DFT (r2SCAN) gives Mg7CdGe4O16 [P2/m] (well-separated dopants) a pair interaction energy (negative = attractive) of 0.057 eV.
DFT (PBEsol) gives a (0001)-oriented WCuAl surface [P3_112] (8.5 Å thick) an electronic density of states near the Fermi level (within about 0.2 eV) of 0.707 states/eV per atom.
hybrid DFT (HSE06) predicts that a (10-11)-oriented Pt4Ag surface [R-3m] (7.2 Å thick) has a WF of 5.50 eV.
hybrid DFT (HSE06) predicts that Pt substituting for Mg in Mg2Si [Fm-3m] (1 in 16) (remark: doubtful: it includes the strain energy of another functional's geometry) has a ΔE_sub of 0.17 eV.